First-principles data

We ran DFT-r2SCAN on P on Pt's site in PtSi (Pnma) (remark: not checked against measurements; the crystal distorts easily, so it may depend on the cell) and found that its ΔE_f relative to the most stable P site (Pt-rich limit set by E_f = 0 for a native defect) is 1.20 eV, its ΔE_f relative to the most stable P site (Si-rich limit set by E_f = 0 for a native defect) is 0.09 eV and its formation energy above that of the most favorable P site, for chemical potentials at the middle of their allowed range is 0.64 eV.
We ran DFT-r2SCAN on off-center substitutional P at the Ti site in TiSi2 (titanium disilicide) (Cmcm, orthorhombic) (remark: not checked against measurements) and found that its ΔE_f relative to the most stable P site (Ti-rich limit set by E_f = 0 for a native defect) is 4.75 eV, its ΔE_f relative to the most stable P site (Si-rich limit set by E_f = 0 for a native defect) is 1.10 eV and its formation energy above that of the most favorable P site, for chemical potentials at the middle of their allowed range is 2.92 eV.
When a P_i center in Mo (molybdenum) (Im-3m, cubic) is calculated with DFT-r2SCAN (remark: not checked against measurements; may not be converged with the cell's size), the relative formation energy of P (most stable site = 0) is 3.73 eV.
When a P_Si center in NbSi2 (niobium disilicide) (P6222, hexagonal) is calculated with RPBE (remark: not checked against measurements), the ΔE_f relative to the most stable P site (Nb-rich limit set by E_f = 0 for a native defect) is 0.00 eV, the ΔE_f relative to the most stable P site (Si-rich limit set by E_f = 0 for a native defect) is 0.02 eV and the formation energy above that of the most favorable P site, for chemical potentials at the middle of their allowed range is 0.00 eV.
When P on Al's site in NiAl (Pm-3m) is calculated with RPBE (remark: not checked against measurements), the ΔE_f relative to the most stable P site (Ni-rich limit set by E_f = 0 for a native defect) is 0.00 eV, the ΔE_f relative to the most stable P site (Al-rich limit set by E_f = 0 for a native defect) is 0.00 eV and the formation energy above that of the most favorable P site, for chemical potentials at the middle of their allowed range is 0.00 eV.
We ran DFT-PBEsol on interstitial P in Ir (Fm-3m) (remark: not checked against measurements) and found that its relative formation energy of P (most stable site = 0) is 2.27 eV.
When P on Si's site in ZrSi2 (Cmcm) (the 4c Si site whose nearest neighbor is Si at 2.39 Å) is calculated with RPBE (remark: not checked against measurements), the ΔE_f relative to the most stable P site (Zr-rich limit set by E_f = 0 for a native defect) is 0.00 eV, the ΔE_f relative to the most stable P site (Si-rich limit set by E_f = 0 for a native defect) is 0.01 eV and the formation energy above that of the most favorable P site, for chemical potentials at the middle of their allowed range is 0.00 eV.
We ran DFT-r2SCAN on a P_i center in Rh (rhodium metal) (Fm-3m, cubic) (remark: not checked against measurements) and found that its relative formation energy of P (most stable site = 0) is 0.97 eV.
When a P_i center in CoSi (cobalt monosilicide) (P213, cubic) is calculated with DFT-r2SCAN (remark: not checked against measurements; a host atom left its site as it relaxed; may not be converged with the cell's size), the ΔE_f relative to the most stable P site (Co-rich limit set by E_f = 0 for a native defect) is 7.16 eV, the ΔE_f relative to the most stable P site (Si-rich limit set by E_f = 0 for a native defect) is 5.48 eV and the formation energy above that of the most favorable P site, for chemical potentials at the middle of their allowed range is 6.32 eV.
We ran DFT-r2SCAN on a P_i center in Nb (niobium) (Im-3m, cubic) (remark: not checked against measurements) and found that its relative formation energy of P (most stable site = 0) is 0.75 eV.
When a P_i center in CoSi2 (cobalt disilicide) (Fm-3m, cubic) is calculated with DFT-PBEsol (remark: not checked against measurements; a host atom left its site as it relaxed), the ΔE_f relative to the most stable P site (Co-rich limit set by E_f = 0 for a native defect) is 1.23 eV, the ΔE_f relative to the most stable P site (Si-rich limit set by E_f = 0 for a native defect) is 1.20 eV and the formation energy above that of the most favorable P site, for chemical potentials at the middle of their allowed range is 1.02 eV.
When a P_Si center in Mo3Si (trimolybdenum silicide) (Pm-3n, cubic) is calculated with RPBE (remark: not checked against measurements), the ΔE_f relative to the most stable P site (Mo-rich limit set by E_f = 0 for a native defect) is 0.00 eV, the ΔE_f relative to the most stable P site (Si-rich limit set by E_f = 0 for a native defect) is 0.63 eV and the formation energy above that of the most favorable P site, for chemical potentials at the middle of their allowed range is 0.00 eV.
When off-center substitutional P at the W site in WSi2 (tungsten disilicide) (I4/mmm, tetragonal) is calculated with DFT-r2SCAN (remark: not checked against measurements), the ΔE_f relative to the most stable P site (W-rich limit set by E_f = 0 for a native defect) is 8.87 eV, the ΔE_f relative to the most stable P site (Si-rich limit set by E_f = 0 for a native defect) is 0.61 eV and the formation energy above that of the most favorable P site, for chemical potentials at the middle of their allowed range is 4.74 eV.
When off-center P on V's site in VSi2 (P6222) is calculated with DFT-PBEsol (remark: not checked against measurements), the ΔE_f relative to the most stable P site (V-rich limit set by E_f = 0 for a native defect) is 5.64 eV, the ΔE_f relative to the most stable P site (Si-rich limit set by E_f = 0 for a native defect) is 0.32 eV and the formation energy above that of the most favorable P site, for chemical potentials at the middle of their allowed range is 2.98 eV.
When P on Al's site in RuAl (Pm-3m) is calculated with DFT-r2SCAN (remark: not checked against measurements), the ΔE_f relative to the most stable P site (Ru-rich limit set by E_f = 0 for a native defect) is 0.00 eV, the ΔE_f relative to the most stable P site (Al-rich limit set by E_f = 0 for a native defect) is 0.00 eV and the formation energy above that of the most favorable P site, for chemical potentials at the middle of their allowed range is 0.00 eV.
When interstitial P in Ru (P63/mmc) is calculated with DFT-PBEsol (remark: not checked against measurements), the relative formation energy of P (most stable site = 0) is 3.26 eV.
We ran DFT-r2SCAN on P on Ag's site in Ag (Fm-3m) (remark: not checked against measurements) and found that its relative formation energy of P (most stable site = 0) is 0.00 eV.
We ran DFT-r2SCAN on off-center substitutional P at the Ta site in TaSi2 (tantalum disilicide) (P6222, hexagonal) (remark: not checked against measurements) and found that its ΔE_f relative to the most stable P site (Ta-rich limit set by E_f = 0 for a native defect) is 6.51 eV, its ΔE_f relative to the most stable P site (Si-rich limit set by E_f = 0 for a native defect) is 0.27 eV and its formation energy above that of the most favorable P site, for chemical potentials at the middle of their allowed range is 3.39 eV.
We ran RPBE on a P_i center in MoSi2 (molybdenum disilicide) (I4/mmm, tetragonal) (remark: not checked against measurements; may not be converged with the cell's size) and found that its ΔE_f relative to the most stable P site (Mo-rich limit set by E_f = 0 for a native defect) is 6.57 eV, its ΔE_f relative to the most stable P site (Si-rich limit set by E_f = 0 for a native defect) is 3.90 eV and its formation energy above that of the most favorable P site, for chemical potentials at the middle of their allowed range is 5.24 eV.